{"compound": "Al2SbP", "space_group": "Cm", "method": "MACE-MPA-0+D3(BJ) (machine-learned potential)", "energy of mixing from AlP and AlSb in the F-43m structure [meV/atom]": 41.71}
{"compound": "Al4PSb3", "space_group": "P-43m", "method": "DFT-LDA", "remark": "doubtful: it includes the strain energy of another functional's geometry", "energy of mixing from AlP and AlSb in the F-43m structure [meV/atom]": 47.26}